DFT results

Within r²SCAN ΔSCF on r²SCAN+rVV10 geometries, a surface Ni atom (bonded to 9 Ni, and to Zn of the adsorbate; level with the adsorbate-free surface's top heavy atom; one of 3 alike) beside the adsorbed product of the step ZnEt2 → ZnEt* + Et* on bare (111)-oriented nickel surface (areal coverage of 1.20 per square nanometer) (remark: its lab check passed, but had no case like this; the product may have lower forms; about the mean of a spin-split line) is found to have a core-level Ni 2p3/2 binding-energy shift (relative to the substrate's own line) of -0.16 eV, an initial-state part of the Ni 2p3/2 shift (relative to the substrate's own line) of -0.36 eV and a final-state (screening) part of the Ni 2p3/2 shift (relative to the substrate's own line) of 0.20 eV.
Within HSE06 ΔSCF on r²SCAN+rVV10 geometries, a Ni atom (in C5H5Ni; bonded to 2 C, and to 3 N of the surface) of the adsorbed product of the step N-H* + NiCp2 → N-Ni(C5H5)* + CpH on (0001) face of beta-Si₃N₄ bearing 6.0 NH₂ and 6.0 NH species per square nanometre (areal coverage of 0.67 per square nanometer) (remark: not checked against measurements; the product may have lower forms; less sure, as electrons probably drifted into a level that the hole pulls down; functionals disagree widely; less sure for a transition metal in a compound) is found to have a core-level Ni 2p3/2 binding-energy shift (relative to Ni bonded to 4 C in gaseous Ni(CO)4) of -3.71 eV.
A Ni atom (in C5H5Ni; bonded to 5 C, and to 3 Si of the surface) of the adsorbed product of the step Si-H* + NiCp2 → Si-Ni(C5H5)* + CpH on Si(100)-(2×1):H with H–Si–Si–H dimers (areal coverage of 0.85 per square nanometer) was studied in HSE06 ΔSCF on r²SCAN+rVV10 geometries (remark: not checked against measurements; the product may have lower forms; less sure for a transition metal in a compound), where its core-level Ni 2p3/2 binding-energy shift (relative to Ni bonded to 4 C in gaseous Ni(CO)4) equals -3.51 eV.
Within RPBE ΔSCF on r²SCAN+rVV10 geometries, a surface Ni atom (bonded to 4 Si, and to I and Hf of the adsorbate; 0.3 Å above the adsorbate-free surface's top heavy atom) beside intact adsorbed HfI4 on clean NiSi(010) slab (Miller indices referred to the Pnma cell with b shortest) (areal coverage of 0.89 per square nanometer) (remark: its lab check passed, but had no case like this; the thin slab distorts; the surface is metastable, as it has a lower form; partly dissociated, with a bond stretched by over 18%; at best metastable, as a reacted form is lower) is found to have a core-level Ni 2p3/2 binding-energy shift (relative to the substrate's own line) of -0.61 eV.